First-principles data

[WC] HfZrB in P2/m, 1 + 1 superlattice: density of electronic states g(E) within roughly 0.4 eV on either side of the Fermi level = 0.632 states/eV per atom
[DFT (PBEsol)] SnPbTe₂ in No. 187, superlattice with 2/2 periodicity: density of electronic states g(E) within roughly 0.4 eV on either side of the Fermi level = 0.172 states/eV per atom
[WC] alpha-MoB₂: density of electronic states g(E) within roughly 0.4 eV on either side of the Fermi level = 0.491 states/eV per atom
[HSE06 hybrid DFT] In₃AsSb₂ in No. 22: density of electronic states g(E) within roughly 0.4 eV on either side of the Fermi level = 0.356 states/eV per atom